DFT results

Calculations on the gas-phase dissociative ionization e⁻ + GaMe2(AsH3) → GaMe(AsH3) + CH3⁺ + 2 e⁻ with CCSD(T)//ωB97X-D3(BJ) (remark: not checked against measurements) yield a thermochemical threshold energy at 0 K of 11.30 eV.
With LAK ΔSCF on r²SCAN geometries, we obtain for a Ga atom (with a share of the trapped electrons; neighbours O at 1.88, 1.89 and 1.91 Å; nearest metal In at 2.79 Å; 3.29 Å from the defect) at interstitial H (charge -1; as a hydroxyl; nearest metals Ga at 2.6 Å, Zn at 2.6 Å, Zn at 2.8 Å, In at 2.9 Å and In at 3.1 Å) in amorphous InGaZnO4 (remark: not checked against measurements; a learned potential made the glass; metals trap two of the electrons, and in HSE06 such forms are almost never as stable as charge +1; without the cell's charged background, about 0.2 eV higher per unit of positive charge) a core-level Ga 2p binding-energy shift (relative to its element's mean in the defect-free film) of -0.56 eV.
With PBE0-D3(BJ), we obtain for gaseous TeCl(OMe) a dipole moment of 1.90 D, a HOMO energy of -6.36 eV, a calculated HOMO-LUMO gap of 4.11 eV, a zero-point energy of 112.3 kJ/mol, a standard entropy at 298 K of 344 J/(mol K) and a harmonic wavenumber of the strongest infrared band of 1068 cm-1.
Calculations on the reaction in which HF$_2$⁻ cleaves the Ge–N bond of Ge(OH)$_3$-NHGe(OH)$_3$, a model fragment of an oxidised germanium nitride surface, in an aqueous medium (3 additional explicit water molecules, 1 M etchant, associative mechanism) with ωB97M-V/C-PCM//B3LYP-D4 (remark: this method missed its lab check; the change with temperature is unreliable) yield a log10 of the Eyring rate per bond in s⁻¹ (80 °C, 1 mol/L of etchant) of 5.9.
With r2SCAN meta-GGA, we obtain for an unsupported 0.68-nm-thick nanosheet with (112) faces, made of NbAs [I4$_1$md] (thickness: 6 atomic layers, surfaces: nonequivalent, top termination: Nb, temperature: 300 K, current direction: [1$\bar{1}$0]) (remark: not checked against measurements; magnetic here, unlike the bulk, perhaps spuriously; functionals differ widely on its moments) a ballistic conductance per width (Fermi level shifted by -0.2 eV) of 1.83 G₀/nm, a ballistic conductance per width (Fermi level shifted by -0.1 eV) of 0.961 G₀/nm, a ballistic conductance per width (Fermi level shifted by +0.1 eV) of 0.885 G₀/nm and a ballistic conductance per width (Fermi level shifted by +0.2 eV) of 1.58 G₀/nm.
Calculations on P-4m2 Si$_3$Ge with 2.5×10²⁰ Al atoms/cm³ occupying 0.694% of the Si positions (ordered alloy, periodic array of neutral dopants, site beside 2 Si and 2 Ge, at the undoped r2SCAN lattice, site symmetry mm2, no spin-orbit coupling) with LAK on r²SCAN geometries (remark: not checked against measurements; another form is close in energy, and other methods may prefer it) yield a Fermi level below the valence band edge of 0.150 eV and a Fermi level below the conduction band edge of 1.035 eV.
Calculations on SiCl$_2$CH$_3$(a) → CH$_3$(a) + SiCl$_2$(a) at the Si-terminated TaSi$_2$(10$\bar{1}$2) surface with harmonic transition-state theory on optB88-vdW//rev-vdW-DF2 (remark: the same calculation in rev-vdW-DF2 missed its lab check on barriers) yield a log10 of the forward rate constant in s⁻¹ (200 °C) of 3.2, a log10 of the forward rate constant in s⁻¹ (300 °C) of 4.8, a log10 of the forward rate constant in s⁻¹ (400 °C) of 5.9 and a log10 of the backward rate constant in s⁻¹ (300 °C, per site at unit coverages) of 6.2.
Calculations on the reaction AlH3(N(CH3)3)* → AlH2(N(CH3)3)* + H* on Ir(111) precovered with 11.6 Al per nm² (supercell area of 1.03 nm²) with rev-vdW-DF2 (remark: this method missed its lab check on clean surfaces' barriers; the surface itself rearranges; an adsorbed state may be short-lived; the search may have missed a lower arrangement of the layer; no saddle, as the path falls straight to the products) yield an energy of the proposed path's top above the adsorbed reactant of 0.01 eV.
With r²SCAN ΔSCF on r²SCAN+rVV10 geometries, we obtain for a C atom (bonded to 2 H, O and C; one of 2 alike) of intact adsorbed ethylene glycol on pristine Cu(111) (surface coverage 1.14 nm⁻²) a core-level C 1s binding energy (from the Fermi level, calibrated to one measured line) of 286.15 eV.
Calculations on SiH2I2 adsorbed on Si-terminated CoSi2(111) with optB88-vdW//rev-vdW-DF2 (remark: the same calculation in rev-vdW-DF2 missed its lab check on binding energies) yield a harmonic free energy of adsorption at 10 Pa (200 °C) of 0.66 eV, a harmonic free energy of adsorption at 10 Pa (300 °C) of 0.91 eV and a harmonic free energy of adsorption at 10 Pa (400 °C) of 1.16 eV.
Calculations on the O atom (of those within 4 Å) whose 1s level changes most at an O vacancy (charge +2) in amorphous In-Ga oxide (In:Ga = 3:1) with r²SCAN with a full core hole (remark: such values missed their lab check; a learned potential made the glass; some sites include a lasting rearrangement of the glass) yield a centroid of the O K-edge absorption (over 528 to 548 eV, with 1 eV broadening, calibrated to ZnO's measured peak, mean over the 4 sites where it's bonded to 3 In and 1 Ga) of 538.37 eV, a centroid of the O K-edge absorption (over 528 to 548 eV, with 1 eV broadening, calibrated to ZnO's measured peak, mean over the 4 sites where it's bonded to 4 In) of 538.15 eV, a shift of the onset of the O K-edge absorption (relative to the same atom without the defect, mean over 16 sites) of -0.08 eV, a shift of the onset of the O K-edge absorption (relative to the same atom without the defect, lowest of 16 sites) of -0.65 eV, a shift of the onset of the O K-edge absorption (relative to the same atom without the defect, highest of 16 sites) of 0.26 eV and a scatter (1σ) of the shift of the onset of the O K-edge absorption (over 16 sites) of 0.24 eV.
With r²SCAN+rVV10, we obtain for Hf$_{0.5}$Zr$_{0.5}$O$_2$:La (12.5 cat%) in the monoclinic P21/c phase with compensating V_O on 3.12% of sites (cell and ions relaxed to zero stress, single Hf$_{14}$Zr$_{14}$La$_4$O$_{62}$ SQS cell) a monoclinic angle of 98.4 degrees and a volume per cation site of 36.02 Å³.